Simulation summary

(110)-oriented tetragonal SrMoF6 surface [I4/m], 8.7 Å film by r²SCAN (remark: doubtful: it includes the strain energy of another functional's geometry) => surface energy γ 0.18 J m-2
anatase (titanium dioxide), rhodium substituting for titanium, 1 in 10 by r²SCAN => unit cell dimension a 3.801 Å, cell length c 9.506 Å, average distance from the dopant site to its 6 nearest neighbors 1.974 Å, ΔV_atom/V_atom 0.413 %
(10-10)-oriented trigonal BaCoO2 surface [P3121], 11.5 Å film by r²SCAN (remark: doubtful: the cell isn't fully relaxed) => electron affinity (EA) 2.35 eV
(100)-oriented tetragonal YbGa2Al2 surface [I4/mmm], 8.3 Å film by HSE06 => work function Φ 4.20 eV
rhombohedral Ba3SrPt3 [R-3] by r²SCAN => unit cell dimension a 9.464 Å, cell length c 18.43 Å, density ρ 7.561 g/cm^3, average nearest-neighbor distance ⟨d_NN⟩ 3.099 Å, minimum nearest-neighbour distance 3.064 Å
monoclinic SnSi7C2 [Cm], neutral silicon monovacancy (site 6 of 7), 30-atom cell by GFN1-xTB (tight binding) => D(E) averaged from about 0.4 eV below to about 0.4 eV above E_F 0.130 states/eV per atom
(100)-oriented monoclinic Zr6B2CS3 surface [C2/m], 22.5 Å film by r2SCAN+SOC => work function Φ 3.56 eV
hexagonal Ba3RuN3 [P63/m], neutral ruthenium monovacancy, 28-atom cell, from the pure elements by HSE06 (remark: doubtful: it includes the strain energy of another functional's geometry) => formation enthalpy 3.05 eV
Ba4Rh2AuZn [P-6m2], (11-20) surface, 11.3 Å film by r2SCAN+rVV10 => work function Φ 2.62 eV
monoclinic VIrRhCo [P2/m] by HSE06 => cell volume per atom 12.5 A^3/atom
CdHg4Se2S3 [C2] by LDA (remark: doubtful: it includes the strain energy of another functional's geometry) => E_f -0.31 eV per atom
iron (Fe), film with its surfaces parallel to the (0001) planes, about 8 Å thick, with Ni for the outermost Fe by MS0 => D(E) averaged from about 0.2 eV below to about 0.2 eV above E_F 0.705 states/eV per atom, spin polarization near the Fermi level -54.33 %, maximum site-projected spin moment 2.549 Bohr magnetons
Hf4C2AsSe [P-6m2], (11-20) surface, 8.5 Å film by HSEsol => work function Φ 3.76 eV
(010)-oriented monoclinic In2GaP2As surface [Cm], 4.1 Å film by PBEsol => ionisation energy 5.33 eV
(010)-oriented monoclinic HfTiMo2N4 surface [C2/m], 7.2 Å film by r2SCAN+rVV10 => surface energy γ 2.79 J m-2
Sr2CaZn3Sn4 [C222], La substituting for Sr, 1 in 6 by r²SCAN => substitution energy -0.31 eV
tetragonal Be2SSe [P-4m2], arsenic substituting for sulfur, 25% As by PBEsol0 (remark: doubtful: the moment doesn't fit the electron count, so bands are partly filled on this k-mesh) => theoretical largest E_g near the Fermi energy 1.566 eV, theoretical energy separation between the highest filled and lowest empty states 0.000 eV, cell spin magnetic moment 0.750 Bohr magnetons, maximum site-projected spin moment 0.207 Bohr magnetons
(110)-oriented tetragonal Ba2SrZn surface [P4mm], 5.7 Å film by vdW-DF2 => work function Φ 2.81 eV
Ge2Sb4S3Te5 [Cm] by HSE06 => theoretical energy separation between the highest filled and lowest empty states 0.087 eV
monoclinic Bi2STeI2 [Pm] by LDA => average electron effective mass 0.24 m0
(11-20)-oriented trigonal PbSn2S3 surface [P-3m1], 8.2 Å film by PBEsol => ionisation energy 4.45 eV
rhombohedral magnesium cyanamide (MgCN2) [R-3m], (11-20) surface plane, 9.8 Å film by r²SCAN => surface energy γ 0.79 J m-2
orthorhombic yttrium indium oxide (YInO3) [Pnma], (001) surface plane, 8.2 Å film by HISS (remark: doubtful: it includes the strain energy of another functional's geometry) => surface energy γ 1.47 J m-2
C15 NbCr2 [Fd-3m], Al substituting for Nb, 1 in 8 by TM => D(E) averaged from about 0.4 eV below to about 0.4 eV above E_F 0.864 states/eV per atom
1T-zirconium ditelluride by optB88-vdW => D(E) averaged from about 0.4 eV below to about 0.4 eV above E_F 0.327 states/eV per atom
orthorhombic Ni3Al2 [Fdd2] by r²SCAN => cell volume per atom 11.5 A^3/atom
tetragonal Cs2MoOCl5 [I4mm] by HSE06 => cell volume per atom 31.8 A^3/atom
TaAlB [Cmcm] by PBEsol => cell volume per atom 12.4 A^3/atom
B1 scandium monoselenide by LDA => D(E) averaged from about 0.4 eV below to about 0.4 eV above E_F 0.619 states/eV per atom
monoclinic K2PbSnGeSe4 [Cm] by r²SCAN => E_f -0.79 eV per atom
tetragonal HfTiGe2Se8 [I-4] by r²SCAN => E_f -0.61 eV per atom
(110)-oriented cubic FeRhPdZn surface [F-43m], 6.3 Å film by HSE06 => D(E) averaged from about 0.2 eV below to about 0.2 eV above E_F 0.232 states/eV per atom, spin polarization near the Fermi level -4.01 %, maximum site-projected spin moment 3.727 Bohr magnetons